Computed values

We ran rVV10 on W2O2I5Br3 in P1, #1 and found that its volume is 30 Å³/atom.
We ran PET-OMAD-S (machine-learned potential) on MgMoPt6 in P4/mmm, #123 and found that its volume is 15 Å³/atom.